SiOCH model surface of methylated a-SiO2 (2.8 Si-CH3/nm², 1.4 OH/nm²), reaction O-H* + Ta(NtBu)(NMe2)3 → O-Ta(NHtBu)(NMe2)3* (Ta(NtBu)(NMe2)3 = (tert-butylimido)tris(dimethylamido)tantalum) at a full inhibitor layer of (dimethylamino)trimethylsilane (bound by SiMe3(NMe2) + H* → SiC3H9* + C2H7N; 0.7 per nm²), supercell area 1.45 nm², p_gas = 10 Pa by transition-state theory on rev-vdW-DF2//r2SCAN+rVV10 (remark: not checked against measurements; one patch of a glass that a learned potential made; the product can fall back, so it assumes a further step that takes 1 s; the slab may have a lower form; with estimated vibrations) => log10 of the site-normalized net reaction rate in s⁻¹ at 150 °C, with competing channels neglected -5.6, log10 of the site-normalized net reaction rate in s⁻¹ at 250 °C, with competing channels neglected -7.5, log10 of the site-normalized net reaction rate in s⁻¹ at 350 °C, with competing channels neglected -9.2